Simulation summary

r2SCAN+D3(BJ) gives a neutral Se-on-Te antisite in Mo2Se3Te (space group Pm, #6) (24-atom cell, from the pure elements) an E_form of -0.32 eV.

DFT (LDA) gives a (11-20)-oriented surface of Co-Au-Al compound CoAu3Al6 (space group P3m1, #156) (8.5 Å film) (remark: doubtful: it includes the strain energy of another functional's geometry) a surface energy per unit area of 1.31 J m⁻².

DFT-r2SCAN gives a (1 0 0)-oriented surface of Zr-Nb-Ga compound ZrNbGa (space group P4/nmm, #129) (5.7 Å film) an E_vac − EF of 3.62 eV.

DFT-HSE06 gives a Si dopant on an Al site (site 1 of 3) in GaAl3PSb3 (space group Pm, #6) (1 in 12) a calculated largest energy gap near the Fermi level of 0.806 eV and a calculated electronic gap between occupied and empty levels of 0.000 eV.

PET-OMat-S (machine-learned potential) gives the Sc-Rh-Au compound Sc3RhAu2 (space group P4/mmm, #123) a bulk modulus K of 114 GPa.

DFT-r2SCAN predicts that the Pt-Cu-Al compound Pt4Cu2Al9 (space group P-1, #2) has a cell parameter a of 4.204 Å, a b-axis lattice constant of 6.639 Å and a unit cell dimension c of 8.815 Å.

rVV10 predicts that a two-dimensional (2D) nanosheet of tantalum ditelluride (TaTe2) (space group R3m, #160) (2 layers) has an E_vac − EF of 5.07 eV.

DFT-HSE06 gives the V-Pd compound V7Pd (space group Im-3m, #229) (remark: doubtful: the average over energy may be far from the value at the Fermi level itself, and can even change the other way) a N(E) within ~0.4 eV of EF of 0.854 states/eV per atom.

TASK gives a (1 0 0)-oriented surface of Sr-Pd-In-Sn compound SrPd2InSn (space group P4/nmm, #129) (7.0 Å film) an E_vac − EF of 3.24 eV.

TM gives a (0 1 0)-oriented surface of Ag2CdSiS3Te (space group Cm, #8) (3.9 Å film) a valence band maximum below the vacuum level of 5.48 eV.

DFT-PBEsol gives a Mn dopant on a W site in zirconium tungsten cobalt silicide (ZrWCoSi2) (space group I-4m2, #119) (1 in 5) a cell parameter a of 3.756 Å, a unit cell dimension c of 10.43 Å, a mean distance between the dopant and its 8 nearest neighbours of 2.459 Å and a ΔV_atom/V_atom of -1.411 %.

DFT-HSE06 gives a (1 0 0)-oriented surface of La-Co-Au compound La5CoAu2 (space group Pbam, #55) (13.5 Å film) an E_vac − EF of 2.60 eV.

DFT-PBEsol gives an Y dopant on a Mg site in akimotoite (magnesium metasilicate) (1 in 8) (remark: doubtful) a net spin magnetisation per cell of 0.481 μB and a maximum spin magnetic moment on a single atom of 0.163 μB.

MS0 predicts that a (1 0 0)-oriented surface of AlSiP3 (space group Pnma, #62) (11.7 Å film) (remark: doubtful: it includes the strain energy of another functional's geometry) has a surface energy per unit area of 0.93 J m⁻².

DFT-r2SCAN predicts that ZnIn6P5As2 (space group C2) (middle pair) has a cell parameter a of 5.903 Å, a b-axis lattice constant of 41.31 Å, a unit cell dimension c of 5.871 Å and a closest separation of the Zn atom pair of 5.570 Å.

DFT-HSE06 predicts that a neutral Al-on-Ga antisite in indium gallium aluminum antimonide (InGa2AlSb4) (space group Amm2, #38) (32-atom cell) has a calculated largest energy gap near the Fermi level of 0.794 eV and a calculated electronic gap between occupied and empty levels of 0.794 eV.

DFT-r2SCAN gives InGa3As4 (space group Pm) a cell parameter a of 6.715 Å, a b-axis lattice constant of 4.066 Å and a unit cell dimension c of 7.068 Å.

DFT (LDA) predicts that Hf2Zr4PtAu3Ni2Al6 (space group Cm) (remark: doubtful: it includes the strain energy of another functional's geometry) has an E_form of -0.75 eV atom⁻¹.

DFT (LDA) gives I substituting for Te (site 3 of 6) in BiInSb2Te6 (space group Cm) (1 in 18) a calculated electronic gap between occupied and empty levels of 0.000 eV.

DFT-PBEsol gives Mg2Ge2Se3Te3 (space group Cm) (remark: doubtful: it relaxed to a cell whose proportions differ from the given one's by over 8%) a volume of 25.9 Å^3/atom.

r2SCAN+D4 gives lithium magnesium zinc nitride (Li2MgZnN2) (space group R3m, #160) a volume of 9.8 Å^3/atom.

DFT-r2SCAN predicts that a Li dopant on an Ir site in A15 Mo3Ir (1 in 8) (remark: doubtful) has a substitution energy of 1.50 eV.

DFT-HSE06 gives the La-Ag-Pb compound LaAgPb (space group P6_3mc, #186) a calculated band-gap energy of 0.00 eV.

PET-OMAD-S (machine-learned potential) gives NaSr4B3N6 (space group Im-3m, #229) a bulk modulus K of 73 GPa.

DFT-HSE06 predicts that Pd3Ag (space group Pm-3m) (remark: doubtful: it includes the strain energy of another functional's geometry) has an E_form of -0.06 eV atom⁻¹.

v2-sregTM gives a neutral Y vacancy (next to 3 Se and 3 Te) in Y6Te3Se2 (space group C2/m) (33-atom cell) a N(E) within ~0.4 eV of EF of 0.634 states/eV per atom.

r2SCAN+D3(BJ)-ATM gives the (110) surface of NbMo3 (space group Fm-3m) (4.5 Å film) a N(E) within ~0.2 eV of EF of 0.988 states/eV per atom.

mBEEF predicts that a (11-20)-oriented surface of In3Ga2PSb4 (space group R3m, #160) (8.8 Å film) has a valence band maximum below the vacuum level of 5.05 eV.

PET-OMAD-S (machine-learned potential) predicts that Cd3Hg2Se2Te3 (space group Cm, #8) has a bulk modulus K of 44 GPa.

DFT-PBEsol gives Cd substituting for In in Ce2Pd2In (space group P4/mbm) (1 in 6) a spin polarization near the Fermi level of 23.38 % and a maximum spin magnetic moment on a single atom of 0.256 μB.

LDA+U predicts that Mn substituting for Zn (4-fold site) in Zn2TiO4 (space group P4322) (1 in 8) has a net spin magnetisation per cell of 5 μB and a maximum spin magnetic moment on a single atom of 4.592 μB.

DFT-r2SCAN predicts that a (0 1 0)-oriented surface of titanium vanadium silicide (Ti2VSi3) (space group Amm2, #38) (9.3 Å film) has an E_vac − EF of 4.43 eV.